Computed values

Si3N4 (silicon nitride), knocked-on silicon atom, β-Si3N4 form, 0 K, 182-atom system, one knock-on event transferring 39.1 eV to an atom with 4 bonded N neighbours, aimed 25° away from one and about 3° away from [11-20], initial line of flight missing the N site 1.6 Å ahead by 0.7 Å by r²SCAN molecular dynamics → kinetic energy of the struck atom (at 36.65 fs) 0.49 eV, kinetic energy of the struck atom (at 56.15 fs) 0.40 eV, kinetic energy of the struck atom (at 82.54 fs) 1.37 eV, kinetic energy of the struck atom (at 123.12 fs) 1.49 eV, kinetic energy of the struck atom (at 186 fs) 0.40 eV, kinetic energy of the struck atom (at 276.76 fs) 0.05 eV
SiGe [F-43m, No. 216], knocked-on silicon atom, 10.9 eV PKA bonded to 4 Ge, 144-atom supercell, 0 K, recoil along [0.34 0.92 -1], 49° from the direction to a bonded neighbor, impact parameter 1.0 Å relative to the Si atom 3.8 Å ahead, single trajectory by r²SCAN molecular dynamics → kinetic energy of the struck atom (at 415.38 fs) 0.04 eV
Si (silicon) [Fd-3m, No. 227], knocked-on silicon atom, PKA bonded to 4 Si, 144-atom supercell, T = 0 K, recoil about 3° off [-3-1-1] and 57° from the direction to a bonded neighbor, impact parameter 0.2 Å with the Si atom 4.5 Å ahead, single trajectory at a PKA energy of 22.6 eV by r²SCAN molecular dynamics → kinetic energy of the struck atom (at 36.27 fs) 0.10 eV, kinetic energy of the struck atom (at 54.68 fs) 0.02 eV, kinetic energy of the struck atom (at 81.8 fs) 0.05 eV
Al2O3 (alumina), knocked-on aluminum atom, corundum, CN = 6 (O), 190 atoms, 0 K, one run with E_PKA = 17.2 eV, direction [0.05 0.95 -1 -0.04], 38° off a PKA-to-ligand vector, impact parameter b = 0.8 Å to O 4.3 Å ahead by r²SCAN molecular dynamics → kinetic energy of the struck atom (at 36.51 fs) 0.84 eV, kinetic energy of the struck atom (at 56.94 fs) 0.77 eV, kinetic energy of the struck atom (at 83.19 fs) 0.22 eV, kinetic energy of the struck atom (at 120.68 fs) 0.23 eV, kinetic energy of the struck atom (at 180.68 fs) 0.03 eV